Computed values

When a neutral vacant Y site (next to 2 B and 4 Se) in tetragonal BSe₄Y₅ [I4/m] (40-atom cell, chemical potentials of the pure elements) is calculated with DFT-HSE06 (remark: doubtful: it includes the strain energy of another functional's geometry), the formation energy is 3.13 eV.
When a Ge dopant on an In site in orthorhombic InMg₂N₄P [Pmn2₁] (1/8 substitution) is calculated with DFT-PBEsol, the calculated largest energy gap near the Fermi level is 1.500 eV and the calculated energy gap between occupied and unoccupied states is 0.000 eV.
When a Sb dopant on a Zn site (site 1 of 2) in trigonal BeMgTe₄Zn₂ [P3m1] (1/8 substitution) is calculated with DD-RSH-CAM, the calculated largest energy gap near the Fermi level is 0.757 eV, the calculated energy gap between occupied and unoccupied states is 0.408 eV, the cell spin magnetic moment is 1 μ_B and the maximum site-projected spin moment is 0.425 μ_B.
When neutral antisite Cd on the Te sublattice (site 3 of 5) in rhombohedral ordered Cd₀.₄Zn₀.₆Te [R3m] (40 atoms per supercell) is calculated with DFT-r2SCAN, the average displacement of first-nearest-neighbor atoms away from the defect site is -0.004 Å and the largest displacement of a host atom is 0.203 Å.